Computed values

We ran r2SCAN+SOC on MgIr2Sn2 (space group P-3m1) and found that its average volume per atom is 19 Å3/atom.